At the binary-encounter-Bethe (BEB) theory on Hartree-Fock orbitals with an ωB97M-V threshold level, gaseous Re(O)Me (name: methyloxorhenium) (remark: not checked against measurements; Hartree-Fock's electronic state may differ from DFT's) shows a peak total electron-impact ionization cross section of 9.31 Å² and an electron energy at the peak of the ionization cross section of 77 eV.

At the r²SCAN+rVV10 level, a full inhibitor layer of benzaldehyde (bound by benzaldehyde → benzaldehyde*) on amorphous HfO$_2$ film surface with an areal OH density of 6.7/nm² (grafting density 0.8 molecules/nm², 1.19 nm² simulation cell) (remark: one more molecule would fit; one patch of a glass that a learned potential made; this layer may not form) shows a highest occupied level of the slab (relative to vacuum) of -5.20 eV and a lowest unoccupied level of the slab (relative to vacuum) of -2.94 eV.

According to r²SCAN with half a core hole, an O atom (neighbours Ga at 1.85 Å (which has 4 O), Zn at 1.99 Å (5 O), In at 2.19 Å (6 O)) in amorphous phase of In-Ga-Zn-O with 2:1:2 cation stoichiometry (pristine structure from quench run 3, 1 eV line broadening, absolute energy scale set by the measured peak of ZnO) (remark: not checked against measurements; a learned potential made the glass) has a peak cross-section of the O K-edge absorption (1st of 2 peaks) of 1.35 Mb and a peak cross-section of the O K-edge absorption (2nd of 2 peaks) of 0.47 Mb.

At the CCSD(T)//ωB97X-D3(BJ) level, the gas-phase dissociative ionization e⁻ + AlH(OEt) → AlH + OEt⁺ (rearranged) + 2 e⁻ (remark: not checked against measurements) shows a thermochemical threshold energy at 0 K of 9.75 eV.

At the ωB97X-D3(BJ) level, the transition state of the gas-phase protolysis Al(CH3)2Cl + HI → Al(CH3)2I + HCl (singlet path) shows a magnitude of the imaginary frequency of 539 cm-1 and a total Hirshfeld charge on the first reactant's atoms of -0.05 e.

At the PBEsol on r²SCAN+rVV10 geometries level, an isolated slab with 7 metal-atom layers built from bulk P42/nmc ZrO$_2$ in the (110) orientation (hkl relative to a 3.6 Å × 3.6 Å × 5.2 Å cell, unpassivated) (remark: not checked against measurements; it may have no barrier to the lower form; only metastable) shows a surface energy (mean of both faces) of 1.78 J/m2, an energy relative to the bulk monoclinic (P21/c) phase of 497.7 meV per cation and a magnitude of the difference between its faces' vacuum levels of 0.01 eV.

At the rev-vdW-DF2//r²SCAN+rVV10 level, the reaction CoCp2 → C10H9Co* + H* (by C-H scission; CoCp2 = bis(cyclopentadienyl)cobalt) at a full inhibitor layer of aniline (bound by aniline → C6H6N* + ½ H2; 2.0 per nm²) on clean Co(0001) surface (surface cell area 1.47 nm²) (remark: not checked against measurements; an unconfirmed saddle; the inhibitors move aside, over an unknown barrier) shows a transition-state energy (relative to the separated reactants) of 0.01 eV and a shift of the transition-state energy by the inhibitor (inhibited less uninhibited surface, each at its best site) of 1.06 eV.

According to rev-vdW-DF2, a bilayer of H-MoSTe (S-Mo-Te from the bottom) on WSe2 sliding from AbA BcB to AbA CaC stacking (atomic planes listed from the bottom, A/B/C for anions, layers strained to share one in-plane unit cell) (remark: not checked against measurements; sensitive to the choice of valence shells) has an interlayer binding energy (in AbA BcB stacking) of 23.57 meV/Å², a sliding barrier (out of AbA BcB stacking) of 23.92 meV per unit cell, a sliding barrier per area (out of AbA BcB stacking) of 2.507 meV/Å², a sliding barrier (out of AbA CaC stacking) of 13.51 meV per unit cell and a peak interlayer shear stress (out of AbA BcB stacking) of 622 MPa.

According to ωB97M-V//ωB97X-D3(BJ), the dissociative attachment of a free electron to IrH$_2$Cl$_2$ (gas phase, products IrH$_2$Cl⁻ and Cl) (remark: not checked against measurements) has a thermochemical threshold energy at 0 K of 0.82 eV.

At the DFT (LDA) level, perovskite CaTiO$_3$ with 2 Sc substituting for Ti and 1 O vacancy per 8 formula units (lowest-energy configuration found, zero stress, space group P1, pseudocubic axes a ≤ b ≤ c, single-domain response at 0 K and constant strain) (remark: the same calculation in r2SCAN+rVV10 missed its lab check; the cell is polar, so this may be a frozen ferroelectric's response; r2SCAN+rVV10 overestimates undoped CaTiO3's permittivity) shows a mean static permittivity of 55.3, a static permittivity along a of 79.0, a static permittivity along b of 53.4 and a static permittivity along c of 33.6.

At the ωB97M-V/SMD//B3LYP-D4 level, GeCl$_2$(OH)–OGeH$_3$ + H$_3$O⁺(aq) (Ge–O acid hydrolysis, GeO$_2$ cluster model) (3 added explicit waters, c(etchant) = 1 mol/L, along the associative path) (remark: this method missed its lab check) shows a Gibbs energy barrier at 25 °C (largest rise from the reactants or any minimum reached first) of 57.9 kJ/mol, a log10 of the Eyring rate per bond in s⁻¹ (25 °C, 1 mol/L of etchant) of 2.7 and a log10 of the second-order Eyring rate constant per bond in L mol⁻¹ s⁻¹ (25 °C, dilute limit) of 2.7.

At the HSE06 on r²SCAN+rVV10 geometries level, Y-doped tetragonal ZrO$_2$ (P42/nmc, 12.5% cation substitution, 3.12% of O sites vacant for charge compensation) with dopants sequentially filling adjacent cation planes perpendicular to the b axis of the polar phase (Zr$_{28}$Y$_4$O$_{62}$ cell at its equilibrium lattice parameters) (remark: the same calculation in r2SCAN+rVV10 missed its lab check; the polar phase is strongly distorted) shows an energy relative to the polar Pca21 phase of -13.7 meV per formula unit.